Within DFT (LDA), TaCuGa2 [#123] is found to have an atomic volume of 14.0 Å³/atom.
Within MACE-MPA-0 (machine-learned potential), MgPb2SnSe4 [#12] (at 3 GPa) is found to have an atomic volume of 25.8 Å³/atom.